LAK on r²SCAN geometries run on a-InGaZnO₄ at a low density of 5.53 g/cm³, In atom (bonded to 5 O; 3.02 Å from the defect) at an O vacancy holding one H (charge +1; as H on metal; the missing O was bonded to 3 In and 1 Ga; nearest metals Ga at 1.9 Å, In at 2.3 Å, In at 2.4 Å, In at 2.5 Å and In at 3.0 Å) (remark: such values missed their lab check, which had only other elements; a learned potential made the glass) finished: quadrupole coupling C_Q of ¹¹⁵In = -218 MHz